Simulation summary

HSE06 ΔSCF on r2SCAN+rVV10 geometries gives a surface Y atom (bonded to 5 O, and to Cl of the adsorbate; 0.8 Å below the adsorbate-free surface's top heavy atom; one of 3 alike) beside reacted MoO2Cl2 (split into ClMoO2 (on O and Y) and Cl (on Y)) on bare bixbyite Y2O3(111) (coverage 0.52 per nm²) (remark: its lab check passed, but had no case like this; its calibration, in a metal, may not carry over; other products may be lower; less sure for a transition metal in a compound) an Y 3d5/2 binding energy (referenced to the vacuum level of the adsorbate-free surface, calibrated to one measured line) of 161.04 eV.
HSE06 ΔSCF on r2SCAN+rVV10 geometries predicts that a Y atom (bonded to 15 C) of gaseous tris(ethylcyclopentadienyl)yttrium (Y(EtCp)3) (isolated molecule) (remark: its lab check passed, but lacked some of these elements; its calibration, in a metal, may not carry over; less sure for a transition metal in a compound) has an Y 3d5/2 binding energy (referenced to the vacuum level, calibrated to one measured line) of 162.32 eV.